Compound  Case  Method  Remark  Harmonic normal-mode frequency [cm^-1]
α-cristobalite SiO2(101) with 4.9 single silanols per nm²  band of the O-H stretch of OH bonded to Hf (the 3rd highest in wavenumber of 3 such; one mode per cell) at the reacting site before the step Hf-O-H* + GaMe3 → Hf-O-GaMe2* + CH4 (earlier: HfCl4 binds at O-H and loses Cl as HCl, then H2O replaces the grafted group's Cl with OH, releasing HCl (three times)), 1.6 nm² cell  DFT (PBEsol)  such values missed their lab check in r2SCAN+rVV10  3709